First-principles data

## tetragonal Fe1 O6 Sb1 Ti1 (space group P4₂nm, no. 102)
r2SCAN+U results
sizes of spin moments (with spin-orbit coupling, Fe): 4.04 μB

## tetragonal Ba1 Bi1 Cu1 La1 O5 (space group P4mm, no. 99)
r2SCAN+U results
sizes of spin moments (with spin-orbit coupling, Cu): 0.59 μB

## monoclinic rubidium manganese neptunium sulfide Rb₂MnNp₂S₆ (space group C2/m, no. 12)
r2SCAN+rVV10 results
sizes of spin moments (with spin-orbit coupling, Mn): 4.39 μB
sizes of spin moments (with spin-orbit coupling, Np): 2.75 μB

## Pd9Ag2Au (space group P4/mmm)
DFT (r2SCAN) results
sizes of spin moments (with spin-orbit coupling, Pd): 0.20 μB
net spin moment (with spin-orbit coupling): 1.76 μB per formula unit

## tetragonal sodium neptunium fluoride Na₂NpF₈ (space group I4/mmm, no. 139)
r2SCAN+U results
sizes of spin moments (with spin-orbit coupling, Np): 0.86 μB
net spin moment (with spin-orbit coupling): 0.90 μB per formula unit

## triclinic thallium silver vanadium bromide Tl₂AgVBr₆ (space group P1̄, no. 2)
r2SCAN+U+rVV10 results
sizes of spin moments (with spin-orbit coupling, V): 1.86 μB

## rhombohedral sodium neptunium plutonium sulfide Na₄Np₃PuS₈ (space group R3̄m, no. 166)
DFT (r2SCAN) results
sizes of spin moments (with spin-orbit coupling, Np): 3.51 μB
sizes of spin moments (with spin-orbit coupling, Pu): 4.62 μB
net spin moment (with spin-orbit coupling): 16.48 μB per formula unit

## monoclinic Br2 F16 Sb3 (space group C2/c, no. 15)
r2SCAN+rVV10 results
sizes of spin moments (with spin-orbit coupling, Br): 0.25 μB
net spin moment (with spin-orbit coupling): 0.94 μB per formula unit

## monoclinic cerium protactinium vanadium oxide CePaV₂O₈ (space group C2, no. 5)
r2SCAN+U results
sizes of spin moments (with spin-orbit coupling, Ce): 0.19 μB
net spin moment (with spin-orbit coupling): 2.99 μB per formula unit

## Co5RhIr4 (space group P-1)
DFT (r2SCAN) results
sizes of spin moments (with spin-orbit coupling, Co): 2.05 μB

## rhombohedral cesium lead neptunium sulfide Cs₂PbNp₃S₈ (space group R3m, no. 160)
r2SCAN+rVV10 results
sizes of spin moments (with spin-orbit coupling, Np): 2.74 μB

## trigonal K1 O8 P2 Pt1 (space group P3̄, no. 147)
DFT (r2SCAN) results
sizes of spin moments (with spin-orbit coupling, Pt): 0.15 μB
net spin moment (with spin-orbit coupling): 0.65 μB per formula unit

## tetragonal V-W-Mn compound V₄WMn₃ (space group P4/mmm, no. 123)
DFT (r2SCAN) results
sizes of spin moments (with spin-orbit coupling, Mn): 2.70 μB

## tetragonal Ni-Ag-Au compound NiAgAu (space group P4/nmm, no. 129)
DFT (r2SCAN) results
sizes of spin moments (with spin-orbit coupling, Ni): 0.75 μB
net spin moment (with spin-orbit coupling): 0.71 μB per formula unit

## monoclinic strontium neptunium oxide Sr₂Np₂O₇ (space group P2₁/m, no. 11)
DFT (r2SCAN) results
sizes of spin moments (with spin-orbit coupling, Np): 1.56 μB

## orthorhombic Hf-Fe-Ni compound Hf₄Fe₃Ni (space group Pmmm, no. 47)
DFT (r2SCAN) results
sizes of spin moments (with spin-orbit coupling, Fe): 1.20 μB
sizes of spin moments (with spin-orbit coupling, Ni): 0.48 μB
net spin moment (with spin-orbit coupling): 1.96 μB per formula unit

## orthorhombic cesium lithium titanium antimonide Cs₂LiTiSb₂ (space group Ibam, no. 72)
r2SCAN+rVV10 results
sizes of spin moments (with spin-orbit coupling, Ti): 0.97 μB

## orthorhombic Ni-Rh-Pt compound Ni₅Rh₆Pt (space group Cmmm, no. 65)
DFT (r2SCAN) results
sizes of spin moments (with spin-orbit coupling, Ni): 0.95 μB
sizes of spin moments (with spin-orbit coupling, Rh): 0.77 μB
sizes of spin moments (with spin-orbit coupling, Pt): 0.29 μB
net spin moment (with spin-orbit coupling): 9.16 μB per formula unit

## cubic Ta-Co-Ir compound TaCo₄Ir (space group F4̄3m, no. 216)
DFT (r2SCAN) results
sizes of spin moments (with spin-orbit coupling, Ta): 0.29 μB
sizes of spin moments (with spin-orbit coupling, Co): 1.90 μB
sizes of spin moments (with spin-orbit coupling, Ir): 0.48 μB
net spin moment (with spin-orbit coupling): 7.28 μB per formula unit

## trigonal cesium lithium protactinium chloride CsLiPaCl₆ (space group P3̄1c, no. 163)
r2SCAN+rVV10 results
sizes of spin moments (with spin-orbit coupling, Pa): 0.86 μB
net spin moment (with spin-orbit coupling): 0.93 μB per formula unit

## Ra2UO4 (space group Pbam)
r2SCAN+U results
sizes of spin moments (with spin-orbit coupling, U): 1.52 μB

## YCu4Au3O12 (space group Im-3)
DFT (r2SCAN) results
sizes of spin moments (with spin-orbit coupling, Cu): 0.79 μB

## cubic nickel gold carbide Ni₃AuC (space group Pm3̄m, no. 221)
DFT (r2SCAN) results
sizes of spin moments (with spin-orbit coupling, Ni): 0.27 μB
net spin moment (with spin-orbit coupling): 0.93 μB per formula unit

## Tl2MnBr3F (space group Immm)
r2SCAN+U+rVV10 results
sizes of spin moments (with spin-orbit coupling, Mn): 4.09 μB

## trigonal thallium magnesium neptunium bromide TlMgNpBr₆ (space group P3̄1c, no. 163)
r2SCAN+rVV10 results
sizes of spin moments (with spin-orbit coupling, Np): 3.63 μB
net spin moment (with spin-orbit coupling): 3.88 μB per formula unit

## Mg2MnReN4 (space group I-42m)
DFT (r2SCAN) results
sizes of spin moments (with spin-orbit coupling, Mn): 3.65 μB
sizes of spin moments (with spin-orbit coupling, Re): 0.18 μB
net spin moment (with spin-orbit coupling): 4.03 μB per formula unit

## monoclinic rubidium cerium thorium sulfide Rb₃Ce₂ThS₆ (space group C2/m, no. 12)
r2SCAN+rVV10 results
sizes of spin moments (with spin-orbit coupling, Ce): 1.09 μB

## triclinic As1 Bi1 Ni1 O5 (space group P1̄, no. 2)
r2SCAN+U results
sizes of spin moments (with spin-orbit coupling, Ni): 1.71 μB

## monoclinic cesium plutonium chloride CsPuCl₆ (space group C2/m, no. 12)
r2SCAN+rVV10 results
sizes of spin moments (with spin-orbit coupling, Pu): 2.94 μB

## orthorhombic rubidium mercury plutonium selenide RbHgPuSe₃ (space group Cmcm, no. 63)
r2SCAN+rVV10 results
sizes of spin moments (with spin-orbit coupling, Pu): 4.69 μB
net spin moment (with spin-orbit coupling): 4.86 μB per formula unit

## tetragonal Cl5 O1 Os1 Rb2 (space group I4mm, no. 107)
r2SCAN+rVV10 results
sizes of spin moments (with spin-orbit coupling, Os): 0.33 μB
sizes of spin moments (with spin-orbit coupling, O): 0.29 μB

## monoclinic Br1 Cr1 S4 Sb2 (space group C2/m, no. 12)
r2SCAN+rVV10 results
sizes of spin moments (with spin-orbit coupling, Cr): 2.77 μB